DFT results

compound, space group, theory, result, experiment
SnGa2HgCl8, R-3m, r2SCAN+rVV10, calculated least direct gap 2.57 eV; calculated band gap with spin-orbit coupling 2.38 eV, -
gallium sesquitelluride, C2/m, HSE, calculated least direct gap 0.75 eV; calculated band gap with spin-orbit coupling 0.70 eV; calculated least direct gap with spin-orbit coupling 0.80 eV, "Ga2Te3 (defect zincblende, F-43m): band gap = 1.35 eV"